crystal & system & theory & remark & result \\
\hline
a-SiO2 functionalized with OH at 4.1 groups/nm² & Si atom (in a molecule with no bond to the surface; bonded to O and 3 C) of intact adsorbed SiMe3(OH), θ = 0.69 nm⁻² & HSE06 ΔSCF on r²SCAN+rVV10 geometries & its lab check passed, but had no case like this; one small patch, and a learned potential made the glass; the surface is metastable, as it has a lower form & core-level Si 2p3/2 binding energy (from the vacuum level of the adsorbate-free surface, calibrated to one measured line) 106.21 eV; core-level Si 2p3/2 binding-energy shift (relative to the substrate's own line) -2.70 eV \\
β-Si3N4(0001) with 6.0 NH2 and 6.0 NH per nm² & Si atom (in H8NSi3; bonded to 3 H and N; one of 2 alike) of the adsorbed product of the step N-H* + SiH3(NSi2H6) → N-SiH2(NSi2H6)* + H2, coverage 0.67 per nm² & HSE06 ΔSCF on r²SCAN+rVV10 geometries & its lab check passed, but had no case like this; the product may have lower forms & core-level Si 2p3/2 binding energy (from the vacuum level of the adsorbate-free surface, calibrated to one measured line) 105.70 eV; core-level Si 2p3/2 binding-energy shift (relative to the substrate's own line) 1.02 eV \\
Si(100)-(2×1), with one OH and one H on each dimer, and every OH on the same side of the row & surface Si atom (bonded to H and 2 Si, and to C of the adsorbate; 1.4 Å below the adsorbate-free surface's top heavy atom) beside reacted COS (inserted into a surface Si-Si bond), coverage 0.85 per nm² & PBEsol ΔSCF on r²SCAN+rVV10 geometries & its lab check passed, but had no case like this; the surface is metastable, as it has a lower form; other products may be lower & core-level Si 2p3/2 binding energy (from the vacuum level of the adsorbate-free surface, calibrated to one measured line) 104.17 eV; core-level Si 2p3/2 binding-energy shift (relative to the substrate's own line) 0.46 eV \\
clean (001) face of TiSi2 in the C54 structure & surface Si atom (bonded to 2 Si and 4 Ti, and to C of the adsorbate; 0.1 Å below the adsorbate-free surface's top heavy atom) beside intact adsorbed CF, θ = 0.64 nm⁻² & r²SCAN ΔSCF on r²SCAN+rVV10 geometries & its lab check passed, but had no case like this; the thin slab distorts; the surface is metastable, as it has a lower form; at best metastable, as a reacted form is lower & core-level Si 2p3/2 binding energy (from the Fermi level, calibrated to one measured line) 99.34 eV; core-level Si 2p3/2 binding-energy shift (relative to the substrate's own line) 0.36 eV; initial-state part of the Si 2p3/2 shift (relative to the substrate's own line) 0.31 eV; final-state (screening) part of the Si 2p3/2 shift (relative to the substrate's own line) 0.05 eV \\